{"compound": "monoclinic NbAsBr", "space_group": "Cm", "method": "DFT-LDA", "remark": "doubtful: the cells may differ in a second way, such as a distortion that only some of them made, so their differences needn't come from the stated change", "density of states within about 0.4 eV of the Fermi level [states/eV per atom]": 0.592}
{"compound": "Hf2ZrCN2", "space_group": "P3m1", "system": "neutral Hf-on-Zr antisite, 24-atom cell", "method": "DFT (r2SCAN)", "mean outward shift of the defect site's first shell of neighbours [Å]": -0.023, "largest shift of a host atom [Å]": 0.028}
{"compound": "In2AlSb3", "space_group": "P3m1", "system": "neutral Al interstitial, 24-atom cell, from the pure elements", "method": "r2SCAN+D4", "remark": "doubtful: it includes the strain energy of another functional's geometry", "formation energy [eV]": 2.18}
{"compound": "rhombohedral GaAlSbBi", "space_group": "R3m", "system": "Ge replacing Sb, 1 of 7 replaced", "method": "rev-vdW-DF2", "remark": "doubtful: it includes the strain energy of another functional's geometry", "substitution energy [eV]": 0.51}
{"compound": "orthorhombic FeNiF4(010) surface", "space_group": "Cmmm", "system": "slab thickness = 10.1 Å", "method": "DFT (PBEsol)", "work function [eV]": 5.33}
{"compound": "monoclinic In3Ga3As5Sb", "space_group": "Pm", "method": "PET-OMat-S (machine-learned potential)", "formation energy [eV/atom]": -0.23}
{"compound": "FeCo2O4", "space_group": "Fd-3m", "lab value": "saturation moment per atom 0.14 μB (spinel, 0 K)", "method": "rSCAN", "net magnetic moment [μB/atom]": 1.37}
{"compound": "orthorhombic ordered FeGe0.5Si0.5(010) surface", "space_group": "Pmn21", "system": "slab thickness = 11.0 Å", "method": "DFT (PBEsol)", "surface energy [J/m2]": 2.24}
{"compound": "monoclinic In3Al2As4Sb", "space_group": "Cm", "system": "Si replacing Al (next to 4 As), 1 of 6 replaced", "method": "DFT (PBE)", "substitution energy [eV]": 1.70}
{"compound": "trigonal K2GeF6(10-10) surface", "space_group": "P-3m1", "system": "slab thickness = 9.7 Å", "method": "RPBE", "electron affinity [eV]": 0.75}
{"compound": "SrPd2As2", "space_group": "P2/m", "system": "Zn substituting for Pd, 1 in 12", "method": "DFT (r2SCAN)", "lattice constant a [Å]": 4.252, "lattice constant b [Å]": 4.255, "lattice constant c [Å]": 5.656, "mean distance from the doped site to its 4 nearest neighbours [Å]": 2.587, "change in volume per atom [%]": 1.084}
{"compound": "tetragonal HfZr2N3", "space_group": "I4/mmm", "system": "H replacing N (next to 1 Hf and 5 Zr), 1 of 15 replaced", "method": "DFT (r2SCAN)", "lattice constant a [Å]": 3.220, "lattice constant c [Å]": 13.74, "mean distance from the doped site to its 6 nearest neighbours [Å]": 2.275, "change in volume per atom [%]": -0.138}
{"compound": "Cd8Te3Se5", "space_group": "Cm", "method": "DFT (r2SCAN)", "remark": "doubtful: it includes the strain energy of another functional's geometry", "formation energy [eV/atom]": -0.67}
{"compound": "Sn6TeSSe10", "system": "nanosheet", "method": "DFT (r2SCAN)", "hole mass (harmonic mean over directions) [m_e]": 0.414, "energy of mixing from Sn3SSe5 and Sn3TeSe5 as such sheets [meV/atom]": 0.120}
{"compound": "monoclinic ZrSnGeSiO8", "space_group": "Pm", "method": "WC", "remark": "doubtful: it includes the strain energy of another functional's geometry", "formation energy [eV/atom]": -2.30}
{"compound": "beta-FeB", "system": "Co replacing Fe, Co doping level: 12.5%", "method": "DFT (r2SCAN)", "density of states within about 0.4 eV of the Fermi level [states/eV per atom]": 0.596, "spin polarisation near the Fermi level [%]": -34.31, "net spin moment of the cell [μB]": 13.5, "largest spin moment on one atom [μB]": 2.018}